{"compound": "isolated slab with 8 metal-atom layers built from bulk P42/nmc ZrO2 in the (112) orientation", "system": "orientation given for a 3.6 × 3.6 × 5.2 Å bulk cell, each surface with 1 NH in place of 1 O per 37 Å²", "method": "r2SCAN+rVV10", "remark": "not checked against measurements", "surface energy γ (mean of both faces, relative to the crystal and free NH3 and H2O at 0 K) [J/m^2]": 2.31, "formation energy relative to bulk monoclinic P21/c and gas-phase NH3 and H2O at 0 K [meV per cation]": 726.1}